- InGaZnO4 in a low-density amorphous state at 5.24 g/cm³, In atom (bonded to 5 O; 3.43 Å from the defect) at an O vacancy holding one H (charge -1; as H on metal; the missing O was bonded to 2 In and 1 Zn; nearest metals In at 1.6 Å, In at 1.8 Å, Zn at 2.2 Å, Zn at 2.6 Å and In at 3.4 Å): HSE06 on r²SCAN geometries (remark: such values missed their lab check, which had only other elements; a learned potential made the glass; metals trap two of the electrons, and in HSE06 such forms are almost never as stable as charge +1) quadrupole coupling C_Q of ¹¹⁵In 110 MHz